Calculated properties

formula; symmetry; case; method; remark; surface formation energy [J m-2]
IrSi2 (331) surface; Fm-3m; -; r2SCAN; -; 1.39
Cu3Al; P63/mmc; (10-10) surface; r2SCAN; -; 1.44
SnHgAs2 (103) surface; I-42d; -; r2SCAN; -; 0.44
CuB6Se2 (010) surface; Aea2; -; r2SCAN; -; 0.07
Ga2Se5; P21212; (010) surface; r2SCAN; -; 0.05
aluminum antimonide (11-1) surface; Cm; -; r²SCAN+rVV10; may be polar; 0.63
ScHgCsTe3 (131) surface; Cmcm; -; r2SCAN; -; 0.25
o-hafnium oxide (111) surface; Pca21; -; r2SCAN; -; 1.46
chalcopyrite GaAlAs2; I-42d; (102) surface; r²SCAN+rVV10; -; 0.92
MoGeSi (0001) surface; P3212; -; r2SCAN; -; 1.74
CoFe3Si4 (01-12) surface; P31; -; r2SCAN; -; 2.13
LaCuO3; R-3c; (10-14) surface; r2SCAN; -; 1.20
Sc4HO2 (101) surface; P-42m; -; r²SCAN+rVV10; -; 1.09
Ta2WB2; P4/mbm; (100) surface; r2SCAN; -; 3.93
ZnB2O4; I-4; (100) surface; r2SCAN; -; 1.31
rhombohedral sodium niobate (01-12) surface; R3c; -; r2SCAN; -; 0.88